crystal & space group & system & method & remark & result \\
\hline
Si(100)-(2×1) slab with one OH at the same end of every dimer in a row and one H at the opposite end & - & N atom (in C8H25N4Zr; bonded to 2 C and Zr; one of 3 alike) of reacted Zr(NMe2)4 (turned into C8H25N4Zr (with H from the slab, on O)), at a coverage of 0.85/nm² & HSE06 ΔSCF on r2SCAN+rVV10 geometries & its lab check passed, but had no case like this; other products may be lower & nitrogen 1s ionisation energy referred to the adsorbate-free surface's vacuum level after calibration against a single measured line 402.41 eV \\
α-cristobalite SiO2(101) with 4.9 single silanols per nm² & - & etch step (*O)2(*S)SiF + H2O(g) → (*O)2SiF(OH) + *SH (H2O breaking the Si-S back bond; S in place of one of the site's O neighbours), 1.63 nm² cell & r2SCAN+rVV10 & - & pre-reaction highest occupied energy level of the slab with respect to vacuum -7.26 eV; E$_{LUMO}$ − E$_{vac}$ of the slab before reaction -1.59 eV; change in outward dipole moment per cell from the initial surface to the transition state 0.04 e Å \\
hydroxylated monoclinic HfO2(-111), with 2.3 terminal OH and 2.3 bridging OH per nm² & - & N atom (in C8H25N4Sn; bonded to 2 C and Sn, and to Hf of the surface; one of 2 alike) of reacted Sn(NMe2)4 (turned into C8H25N4Sn (with H from the slab, on Hf and O)), coverage 0.76 per nm² & r2SCAN+rVV10 & other products may be lower & bond distance R(N–C) 1.48 Å; bond distance R(N–Sn) 2.24 Å; r(N_ads–Hf_surf) 2.41 Å; z coordinate relative to the highest non-hydrogen atom of the slab without adsorbate 0.9 Å \\
β-MoB & Cmcm & - & DFT-HSE06 & not checked against measurements & resistivity–mean free path product for transport along a, constant-λ approximation 9.90 ×10⁻¹⁶ Ω m²; ρλ along the b axis at constant λ 8.34 ×10⁻¹⁶ Ω m²; c-axis ρ₀λ figure of merit in the constant-mean-free-path approximation 5.54 ×10⁻¹⁶ Ω m²; directionally averaged resistivity–mean free path product, constant-λ approximation 7.47 ×10⁻¹⁶ Ω m² \\